crystal, symmetry, system, method, remark, result
Cu2ZrF8, I422, "(101) surface, 4.7 Å film", HSE06, -, ⟨d_NN⟩ 1.919 Å; separation of the film's two opposite outermost atomic planes 2.351 Å; minimum atomic pair distance r_min 1.868 Å
tetragonal lanthanum vanadate(001), "I41/a, No. 88", 5.9 Å film, HSE06, -, ⟨d_NN⟩ 1.814 Å; separation of the film's two opposite outermost atomic planes 4.696 Å; minimum atomic pair distance r_min 1.664 Å
orthorhombic Lu2TlF7(100), "Cmmm, No. 65", 3.4 Å film, HSE06, -, ⟨d_NN⟩ 2.183 Å; separation of the film's two opposite outermost atomic planes 2.875 Å; minimum atomic pair distance r_min 2.004 Å
tetragonal AgPbSeF(100), "P4/nmm, No. 129", 4.1 Å film, HSE06, -, ⟨d_NN⟩ 2.448 Å; separation of the film's two opposite outermost atomic planes 1.919 Å; minimum atomic pair distance r_min 2.226 Å
SrO2, Immm, "(100) surface, 10.5 Å film", HSE06, -, ⟨d_NN⟩ 1.815 Å; separation of the film's two opposite outermost atomic planes 8.310 Å; minimum atomic pair distance r_min 1.466 Å
MAX-phase V2CGe(11-20), -, 5.9 Å film, r2SCAN, -, ⟨d_NN⟩ 2.111 Å; separation of the film's two opposite outermost atomic planes 4.710 Å; minimum atomic pair distance r_min 1.932 Å
orthorhombic Hf5NbRu6(001), "Immm, No. 71", 20.3 Å film, r2SCAN, -, ⟨d_NN⟩ 2.722 Å; separation of the film's two opposite outermost atomic planes 18.36 Å; minimum atomic pair distance r_min 2.532 Å
tetragonal Cd3Zn2S3Te2(100), "I-4m2, No. 119", 4.2 Å film, HSE06, -, ⟨d_NN⟩ 2.432 Å; separation of the film's two opposite outermost atomic planes 4.894 Å; minimum atomic pair distance r_min 2.250 Å
monoclinic ZrSnSe4, "C2/m, No. 12", "two-dimensional crystal, 1 layer", r²SCAN+D3(BJ), -, ⟨d_NN⟩ 2.690 Å; distance between the outermost atomic planes 3.161 Å; unit-cell parameter a 3.793 Å; b lattice parameter 6.675 Å
tetragonal TaNbMoMn(110), "P4mm, No. 99", 11.0 Å film, r2SCAN, "doubtful: the cells may be in different spin or electronic states, so their differences needn't come from the stated change", ⟨d_NN⟩ 2.616 Å; separation of the film's two opposite outermost atomic planes 8.971 Å; minimum atomic pair distance r_min 2.476 Å
RuAl3, P42/mnm, "(001) surface, 9.8 Å film", r2SCAN, -, ⟨d_NN⟩ 2.425 Å; separation of the film's two opposite outermost atomic planes 9.162 Å; minimum atomic pair distance r_min 2.407 Å
LaPd5Al2, I4/mmm, "(100) surface, 8.3 Å film", r2SCAN, -, ⟨d_NN⟩ 2.603 Å; separation of the film's two opposite outermost atomic planes 6.602 Å; minimum atomic pair distance r_min 2.470 Å
Mg4ZrZn5, P4/mmm, "(110) surface, 6.8 Å film", r2SCAN, -, ⟨d_NN⟩ 2.798 Å; separation of the film's two opposite outermost atomic planes 4.944 Å; minimum atomic pair distance r_min 2.741 Å
Pt3PdNi4, P4mm, "(110) surface, 5.7 Å film", PBEsol, -, ⟨d_NN⟩ 2.499 Å; separation of the film's two opposite outermost atomic planes 3.904 Å; minimum atomic pair distance r_min 2.326 Å
rhombohedral Sr2CuO2Br(11-20), "R-3m, No. 166", 6.0 Å film, HSE06, -, ⟨d_NN⟩ 2.187 Å; separation of the film's two opposite outermost atomic planes 4.457 Å; minimum atomic pair distance r_min 1.798 Å
CaMgPd, -, "(100) film, about 14 Å thick, with Sn for the outermost Mg", PBEsol, -, ⟨d_NN⟩ 2.805 Å; distance between the outermost atomic planes 13.88 Å; distance from a substituent to the closest unsubstituted atom of the slab 2.592 Å